Computed values

K2Ti4O9 (C2/m), at 12 GPa
functional: PBEsol
remark: doubtful
electron effective mass: 2.36 m_e

KAcCl4 (P4/mmm)
functional: HSE06
volume: 31.0 Å^3/atom